* bare W(110), tetrakis(dimethylamido)molybdenum adsorbed on a full inhibitor layer of butanethiol (bound by BuSH → C4H9S* + ½ H2; 6.1 per nm²), less one molecule per cell,, 1.48 nm² cell: r2SCAN+rVV10 (remark: not checked against measurements; the reference layer relaxed to a lower form) non-dissociative adsorption energy (negative if bound) -0.57 eV
* OH-terminated amorphous HfO2 (6.7 OH nm⁻²), HfCl4 adsorbed on a full inhibitor layer of benzotriazole (bound by benzotriazole + OH* → C6H4N3* + H2O; 4.2 per nm²), less one molecule per cell,, slab cell with a surface area of 1.19 nm²: rev-vdW-DF2//r2SCAN+rVV10 (remark: not checked against measurements; it binds more strongly between the inhibitors; one patch of a glass that a learned potential made) non-dissociative adsorption energy (negative if bound) -0.88 eV
* clean TiN(100) surface, TiBr4 adsorbed on a full inhibitor layer of butanethiol (bound by BuSH → C4H9S* + ½ H2; 5.6 per nm²), slab cell with a surface area of 1.78 nm²: optB88-vdW//r2SCAN+rVV10 (remark: not checked against measurements; the reference layer relaxed to a lower form) non-dissociative adsorption energy (negative if bound) -0.51 eV
* bare (0001) face of ruthenium, dimethylbis(methylcyclopentadienyl)hafnium adsorbed on a full inhibitor layer of (dimethylamino)trimethylsilane (bound by SiMe3(NMe2) → SiC5H14N* + ½ H2; 1.9 per nm²), slab cell with a surface area of 1.57 nm²: rev-vdW-DF2//r2SCAN+rVV10 (remark: not checked against measurements) non-dissociative adsorption energy (negative if bound) -0.66 eV
* OH-terminated amorphous SiO2 (4.1 OH nm⁻²), tetrakis(dimethylamido)hafnium adsorbed on a full inhibitor layer of octylphosphonic acid (bound by OctPO3H2 + OH* → PC8H18O3* + H2O; 4.1 per nm²), less one molecule per cell,, slab cell with a surface area of 1.45 nm²: optB88-vdW//r2SCAN+rVV10 (remark: not checked against measurements; one patch of a glass that a learned potential made; the reference layer relaxed to a lower form; the slab has a lower form) non-dissociative adsorption energy (negative if bound) -1.11 eV
* bare (111) face of copper, (2,4-dimethylpentadienyl)(ethylcyclopentadienyl)ruthenium adsorbed on a full inhibitor layer of aniline (bound by aniline → C6H6N* + ½ H2; 5.4 per nm²), less one molecule per cell,, slab cell with a surface area of 1.48 nm²: optB88-vdW//r2SCAN+rVV10 (remark: not checked against measurements) non-dissociative adsorption energy (negative if bound) -0.81 eV